DFT results

| Crystal | Space group | System | Functional | Remark | Result |
|---|---|---|---|---|---|
| RbO(100) surface | Immm | 4.2 Å film | WC | - | electron affinity 0.89 eV |
| Zr₄PtZn | C2/m | - | DFT-PBEsol | - | lattice constant a 11.32 Å; lattice constant b 3.313 Å; lattice constant c 6.525 Å; density 8.848 g/cm³; mean distance to the nearest neighbour 2.866 Å; β of the conventional cell 106.4 ° |
| ordered Si₀.₅Ge₀.₅ | P1 | - | AM05 | doubtful: it includes the strain energy of another functional's geometry | energy of formation 0.14 eV per atom |
| NiGaS₂Br₂ | - | sheet | DFT-r2SCAN | - | density of states within about 0.4 eV of the Fermi level 0.312 states/eV per atom; spin polarisation near the Fermi level 40.70 %; largest spin moment on one atom 0.222 μB |
| Sr₂ZrTiO₆(100) surface | I4/m | 8.4 Å film | DFT-PBE | doubtful: it includes the strain energy of another functional's geometry | surface energy 1.12 J/m² |
| Sn₄C₃Ge(11-20) surface | R3m | 7.5 Å film | PBE+D3(BJ) | - | ionization potential 4.66 eV |
| C54 TiGe₂(010) surface | Fddd | 6.5 Å film | PBE+rVV10L | - | density of states within about 0.2 eV of the Fermi level 0.516 states/eV per atom |
| alpha-cristobalite-like CO₂(001) surface | - | 7.1 Å film | DFT-PBE | - | ionization potential 9.17 eV |
| ordered Ge₀.₅Si₀.₅O₂ | Cmmm | neutral germanium on the silicon site, under -1.5% of biaxial strain in the (001) plane ({001} on the underlying tetragonal axes), 24-atom cell | DFT-PBEsol | - | calculated widest gap near the Fermi level 3.050 eV; calculated gap between filled and empty levels 3.050 eV |
| 2H-SnS₂ | - | sheet, 2 layers | PBE+D3(BJ) | - | mean distance to the nearest neighbour 2.580 Å; height between the outermost atoms 8.793 Å; mean spacing of the layers 5.830 Å |
| WS₃ | Imma | neutral tungsten vacancy, 32-atom cell | DFT-PBE | - | density of states within about 0.4 eV of the Fermi level 0.520 states/eV per atom |
| LaRh₂As₂(100) surface | P4/nmm | 8.7 Å film | DFT-r2SCAN | - | density of states within about 0.2 eV of the Fermi level 0.440 states/eV per atom |